Simulation summary

PBEsol run on BaSrZrMnO6 (F-43m), spins parallel finished: net magnetic moment μ = 0.3 μB per atom